optB88-vdW//rev-vdW-DF2 predicts that the reaction N₂H₄* + F* → NH₂NH* + HF* on the Ru(0001) surface (remark: not checked against measurements) has a ΔE_rxn (species adsorbed separately) of 0.10 eV. ωB97M-V/SMD//B3LYP-D4 predicts that the first transition state in the aqueous oxidation of the Si-Ge bond of SiH(GeH3)(OH)-GeH3 (a cluster model of SiGe) by peracetic acid (3 further explicit waters, etchant at 1 mol/L, multistep oxidation; at this point: Si-O forms and 2 H transfers) has a Si–Ge(leaving group) Wiberg bond index of 0.94, an IAO-derived charge of the silicon center of 0.78 e, an IAO partial charge of the leaving germanium atom of 0.18 e and a Wiberg bond index of the forming Si–O bond of 0.35. PBEsol (partly with r2SCAN force constants) + T-matrix and Boltzmann transport gives an In-on-Mg substitution in rock-salt magnesia (q = +1, n_def = 1 × 10²⁰ cm⁻³, no scattering by free carriers) (remark: the same calculation in r2SCAN missed its lab check on dopants that give free carriers) a mean rate of pure mass-difference scattering of phonons by defects at 2 THz of 2.2 ns⁻¹, a mean rate of pure mass-difference scattering of phonons by defects at 3 THz of 29 ns⁻¹, a mean rate of pure mass-difference scattering of phonons by defects at 4 THz of 350 ns⁻¹, a mean rate of pure mass-difference scattering of phonons by defects at 6 THz of 67 ns⁻¹, a mean rate of pure mass-difference scattering of phonons by defects at 8 THz of 27 ns⁻¹ and a mean rate of pure mass-difference scattering of phonons by defects at 12 THz of 20 ns⁻¹. HSE06-D3(BJ)//r2SCAN+rVV10 predicts that the reaction HfCp2Me2 → Hf(C5H5)2Me* + Me* (opening one of the surface's Si-Si bonds; HfCp2Me2 = bis(cyclopentadienyl)dimethylhafnium) on H-passivated Si(100)-2×1 with each dimer atom bonded to one H (slab cell with a surface area of 1.18 nm²) (remark: r2SCAN+rVV10 missed its lab check on barriers; a lower path may exist) has a barrier height measured from the adsorbed state of 2.00 eV and a ΔE‡ relative to the separated reactants of 1.31 eV. PBEsol + non-self-consistent spin-orbit coupling on rescaled r2SCAN geometries gives a free-standing wire, 1.03 nm across and running along [110], of cubic Ag (elemental silver) (Fm3̄m, no. 225) (temperature 300 K, axial current flow, 14 atoms in the 1D unit cell) (remark: not checked against measurements) a ballistic conductance Gb of 9.96 G₀, a ballistic conductance per unit area of 0.950 ×10¹⁵ S/m², a specific ballistic conductance (G/A) divided by its bulk value of 1.03 and an electrical conductivity normalized to the bulk value for the same constant relaxation time of 0.973. r2SCAN with half a core hole gives an O atom (neighbours Ga at 1.87 Å (which has 4 O), Zn at 1.92 Å (3 O), Zn at 2.08 Å (4 O), Zn at 2.19 Å (5 O)) in amorphous InGaZnO4 (defect-free, quenched sample 8, 1 eV broadening, energy scale calibrated to ZnO's measured peak) (remark: not checked against measurements; a learned potential made the glass) a σ_peak (O K-edge absorption, 1st of 4 peaks) of 1.08 Mb, an O K-edge absorption cross section at the 2nd of 4 peaks of 1.20 Mb, an absolute height of the 3rd of 4 oxygen K-edge absorption peaks of 0.75 Mb and a σ_abs at the 4th of 4 O K-edge maxima of 0.53 Mb. HSE06 predicts that interstitial O in a stack of orthorhombic Hf0.5Zr0.5O2 between TiN(111) electrodes with 5.6 more O per nm² (7.5 Å from the electrode's outer plane at interface 1, in the orthorhombic Hf0.5Zr0.5O2, 6.3×10¹³ per cm²) (remark: one site in one model; run without spin) has a stable charge state for EF at the electrode Fermi level of -2 e, an electrons donated by the defect to the electrode (Bader) of -0.87, a length of the shortest bond formed by the O atom, with Hf of 2.02 Å and a net atomic charge of O from Bader analysis of -1.35 e. r2SCAN+rVV10 gives C2/m β-Ga₂O₃ as a free-standing (001) film of 6 cation layers (indexed with a = 12.2 Å, b = 3.0 Å, c = 5.8 Å, (2×1) slab, each surface with 2 adsorbed NH₃ per 37 Å²) (remark: not checked against measurements; sensitive to the arrangement of H; the k-mesh can miss a band edge) a bulk-referenced EA on the higher-vacuum-level side of the slab of 3.59 eV and a χ (bulk CBM, lower-E_vac side) of 3.15 eV.